PET-OMAD-S (machine-learned potential) run on ScAgO2 (space group P63/mmc) (remark: without LO-TO splitting) finished: highest phonon wavenumber at q = 0 (without LO–TO splitting) = 673 cm-1
DFT (PBEsol) run on Ba5In (space group P4/mmm), biaxially strained by +2.4% in the (100) plane finished: minimum optical phonon frequency ω_min at the Γ point (imaginary modes negative) = 22.50 cm-1
r²SCAN+SOC run on Cd3HgF8 (space group Pm) finished: average volume per atom = 12.2 A^3/atom
DFT (PBEsol) run on SrMgZnN2 (space group I4mm) finished: minimum optical phonon frequency ω_min at the Γ point (imaginary modes negative) = -179.5 cm-1
DFT (PBEsol) run on SrN6 (space group Fddd), at 2.5 gigapascals finished: calculated band gap Eg = 3.64 eV
hybrid DFT (HSE06) run on ZnPdNiIn (space group F-43m) finished: minimum optical phonon frequency ω_min at the Γ point (imaginary modes negative) = 120.4 cm-1
DFT (PBEsol) run on V3GaC2 (space group P63/mmc) finished: density of states within about 0.4 eV of the Fermi energy = 0.525 states/eV per atom, shear modulus (VRH average) = 156.0 GPa, Hill-averaged Young's modulus = 378.3 GPa, c11 = 425.4 GPa, c12 = 99.16 GPa, c13 = 136.1 GPa
DFT (LDA) run on TaTiW3 (space group I4mm) finished: formation energy per atom = -0.07 eV atom⁻¹